First-principles data

Mn at the Σ13 (510)[001] symmetric tilt grain boundary in fcc Cu (substituting for Cu 2.2 Å from the boundary plane, one solute atom per 0.98 nm²) was studied in r²SCAN (remark: this method missed its lab check), where its solute binding energy relative to a substitutional site in bulk Cu, negative if bound equals -0.06 eV.
Within r²SCAN, Ta at the coincidence interface of Cu(111) with Ta-terminated WC-type TaN(0001) (substituting on the most compressed Cu site, one solute atom per 0.66 nm², matched at 4:3 surface cells, rotated by 30°, TaN strained by -0.6% and -0.6%) (remark: not checked against measurements; an idealized interface, with no sites tried inside the TaN) is found to have a solute binding energy relative to a substitutional site in bulk Cu, negative if bound of -0.23 eV.